First-principles data

the reaction RhCl(PF3)2* → RhCl(PF3)* + PF3* on Rh(211) precovered with 4.5 Si per nm², 1.78 nm² cell by harmonic transition-state theory on rev-vdW-DF2 (remark: this method missed its lab check on clean surfaces' barriers; no saddle, as the path falls straight to the products; may be too fast, as any rise to the separated fragments isn't counted; further bonds break past the saddle) -> log10 of the reactive sticking probability at 300 °C 0.0
Si2H6* → SiH3SiH2* + H* on Ru(10-15) already carrying 8.9 × 10¹⁴ O adatoms/cm², surface cell area 1.35 nm² by harmonic transition-state theory on r2SCAN+rVV10//rev-vdW-DF2 (remark: the same calculation in rev-vdW-DF2 missed its lab check on clean surfaces' barriers; the search may have missed a lower arrangement of the layer; the barrier may be too low, as DFT didn't follow the whole path) -> log10 of the reactive sticking probability at 300 °C, assuming no blocking by the layer 0.0
AlI3* → AlI2* + I* on Al3Sc(111) (Al/Sc-terminated) with 2.5 nm⁻² of preadsorbed acetylacetonate, 2.03 nm² cell, acac: acetylacetonate by harmonic transition-state theory on rev-vdW-DF2 (remark: this method missed its lab check on clean surfaces' barriers; the layer rearranges into a higher form than its reference, and a lower one may exist; any barrier to entering the layer is left out; may be too fast, as any rise to the separated fragments isn't counted) -> log10 of the reactive sticking probability at 300 °C, assuming no blocking by the layer 0.0
reaction Mo(CH2CHCH2)Cp(CO)2* → Mo(CH2CHCH2)(CO)2* + (Cp)* on Mo(321) precovered with 10.8 H per nm², surface cell area 1.67 nm² by harmonic transition-state theory on rev-vdW-DF2 (remark: this method missed its lab check on clean surfaces' barriers; the barrier may be too high, as the path starts above the reactants' lowest state; may be too fast, as any rise to the separated fragments isn't counted) -> log10 of the reactive sticking probability at 300 °C, assuming no blocking by the layer 0.0
chlorine transfer to the surface (SiH3Cl* → SiH3* + Cl*) on tetragonal WSi2(112) with Si termination and an initial Si adatom density of 14.5 nm⁻², surface cell area 1.24 nm² by harmonic transition-state theory on r2SCAN+rVV10//rev-vdW-DF2 (remark: the same calculation in rev-vdW-DF2 missed its lab check on clean surfaces' barriers; the search may have missed a lower arrangement of the layer) -> log10 of the reactive sticking probability at 300 °C -3.2
the reaction Ir(acac)3* → Ir(CH3C(O)CC(CH3)O)(acac)2* + H* on Ir(111) precovered with 3.1 C2H5 per nm², 1.61 nm² cell, acac: acetylacetonate by harmonic transition-state theory on rev-vdW-DF2 (remark: this method missed its lab check on clean surfaces' barriers; the barrier may be too high, as the path starts above the reactants' lowest state; any barrier to entering the layer is left out; may be too fast, as any rise to the separated fragments isn't counted) -> log10 of the reactive sticking probability at 300 °C, assuming no blocking by the layer -3.9
the reaction SiH3Cl* → SiH3* + Cl* on Ru/Si-terminated CsCl-type RuSi(110) precovered with 6.2 CO per nm², 0.97 nm² cell by harmonic transition-state theory on rev-vdW-DF2 (remark: this method missed its lab check on clean surfaces' barriers) -> log10 of the reactive sticking probability at 300 °C, assuming no blocking by the layer -2.4
reaction CO* → C* + O* on Si-terminated TaSi2(10-12) precovered with 5.9 O per nm², surface cell area 1.53 nm² by harmonic transition-state theory on optB88-vdW//rev-vdW-DF2 (remark: the same calculation in rev-vdW-DF2 missed its lab check on clean surfaces' barriers; the barrier may be too high, as the path starts above the reactants' lowest state; the surface itself rearranges; any barrier to entering the layer is left out) -> log10 of the reactive sticking probability at 300 °C, assuming no blocking by the layer -3.5